At the r2SCAN meta-GGA level, Ca2GaSi2 (space group C2/m, monoclinic) shows a states at the Fermi level per eV per atom of its element (Ca 3d) of 0.39, a states at the Fermi level per eV per atom of its element (Ga 4s) of 0.063, a states at the Fermi level per eV per atom of its element (Ga 4p) of 0.27 and a states at the Fermi level per eV per atom of its element (Si 3p) of 0.29.
According to r2SCAN shifted to the HSE06 gap, CdThF6 (space group Fm-3m, cubic) has a refractive index at long wavelengths of 1.40, an electronic permittivity of 1.95, a refractive index at 589 nm of 1.40, a Abbe number of 78, an onset of direct absorption at 1 per μm of 8.24 eV and a calculated onset above band gap of 0.76 eV.
At the r2SCAN meta-GGA level, Mg5Pd10Si16 (space group F-43m, cubic) shows a formation energy of -0.4 eV per atom.
According to r2SCAN+rVV10, KInZrCl6 (space group P-31c, trigonal) has a formation energy of -2.0 eV per atom.
According to r2SCAN meta-GGA, Zr2NiIr (space group P2_1/m, monoclinic) has a nearest neighbours (Zr–Ni) of 2.69 Å and a nearest neighbours (Zr–Ir) of 2.72 Å.
According to r2SCAN meta-GGA, Mo6Co6C (space group Fd-3m) has a bulk modulus of 263 GPa.
At the r2SCAN meta-GGA level, CoPd2Se2 (space group Ibam, orthorhombic) shows a log moment slope with log volume of 6.17 and a hydrostatic bulk modulus of 108 GPa.
At the r2SCAN meta-GGA level, Na2AgAlAs2 (space group Ibam, orthorhombic) shows a nearest neighbours (Al–As) of 2.51 Å, a nearest neighbours (Ag–As) of 2.78 Å and a nearest neighbours (Na–As) of 3.01 Å.
According to r2SCAN meta-GGA, CaLaPd10 (space group Pmmm, orthorhombic) has a permittivity at 633 nm (ε1) of -7.1 and a permittivity at 633 nm (ε2) of 21.
At the r2SCAN meta-GGA level, V2GaN MAX phase shows a unscreened plasma energy of free electrons of 2.80 eV, a lowest plasmon of 16.51 eV, a sunlight absorbed by an opaque piece of 46 %, a daylight through a 10 nm film of 22 % and a mean interband ε2 from 800 to 2500 nm of 32.
At the r2SCAN meta-GGA level, Mg2PtSi (space group P63/mmc) shows a mean Bader charge (Mg) of 1.58 e, a mean Bader charge (Pt) of -3.12 e and a mean Bader charge (Si) of -0.03 e.
At the r2SCAN+rVV10 shifted to the HSE06 gap level, ordered InTe0.5S2.5 (space group P1, triclinic) shows a refractive index at 589 nm (at 40° from a) of 2.47, a refractive index at 589 nm (at 13° from b) of 2.82 and a refractive index at 589 nm (at 21° from c) of 3.09.
According to r2SCAN meta-GGA, ZrTa3C4 (space group Pm-3m, cubic) has a permittivity at 633 nm (ε1) of -5.5 and a permittivity at 633 nm (ε2) of 6.7.
At the r2SCAN meta-GGA level, lithium platinate (space group C2/m, monoclinic) shows an elastic constant (C44) of 44.4 GPa, an elastic constant (C55) of 48.9 GPa, an elastic constant (C66) of 65.1 GPa, an elastic constant (C15) of 10.9 GPa, an elastic constant (C25) of -9.8 GPa and an elastic constant (C35) of 0.9 GPa.
At the r2SCAN meta-GGA level, Cr3Ga4 (space group C2/m) shows an elastic constant (C11) of 154 GPa, an elastic constant (C12) of 33.5 GPa, an elastic constant (C13) of 42.1 GPa, an elastic constant (C22) of 139 GPa, an elastic constant (C23) of 46.7 GPa and an elastic constant (C33) of 139 GPa.
According to r2SCAN+rVV10, LiTlPb2I6 (space group R3, rhombohedral) has a calculated least direct gap with spin-orbit coupling of 1.57 eV.